the (30-31)[1-210] symmetric tilt grain boundary in hcp Ti was studied in DFT (PBEsol) (remark: not checked against measurements; may depend on the cell's size), where its work of separation equals 4.02 J/m².